Computed values

crystal; space group; case; functional; remark; e²qQ/h of ²⁷Al [MHz]; ∫(ρ↑ − ρ↓) dV over the atom's Voronoi cell [electrons]
AlN (aluminium nitride); -; substitutional ruthenium on the aluminum site, charge -2, spin 3/2, about C3v symmetry, nucleus: Al with 4 N at 1.81 to 1.92 Å, 3.1 Å from the atom with the most spin, mean of 6 alike; DD-PBE0 on HSE06 geometries; -; -7.25; 0.023
α-Al2O3; R-3c; Se on O's site, charge +1, spin 1/2, about C2 symmetry, nucleus: Al with 5 O at 1.75 to 2.11 Å and 1 Se at 2.18 Å, 2.18 Å from the atom with the most spin, mean of 2 alike; PBEsol on HSE06 geometries; this charge is never the stable one; -12.7; 0.000